## TlAuSe in Cmcm
DFT-PBEsol results
D_calc: 9.53 g/cm³

## CuMn2F6 in C2/m
DFT-r2SCAN results
largest atom-resolved magnetic moment: 4.11 Bohr magnetons
spontaneous magnetization: 0.96 T
min(E_non-FM) − EFM: 10 meV per magnetic atom